a collision-limit estimate on CCSD(T)//PBE0-D3(BJ) predicts that the gas-phase reaction V(NtBu)(OH)3 → V(NtBu)(OH)2 + OH (remark: not checked against measurements) has an upper-limit estimate of log10(k∞ / s⁻¹) at T = 200 °C of -25.0, an upper-limit estimate of log10(k∞ / s⁻¹) at T = 300 °C of -17.3 and an upper-limit estimate of log10(k∞ / s⁻¹) at T = 400 °C of -11.8.
a collision-limit estimate on PBE0-D3(BJ) gives the gas-phase reaction [Al(SiMe3)3]2 → 2 Al(SiMe3)3 (remark: not checked against measurements) an upper-limit estimate of log10(k∞ / s⁻¹) at T = 200 °C of 8.6 and an upper-limit estimate of log10(k∞ / s⁻¹) at T = 300 °C of 11.3.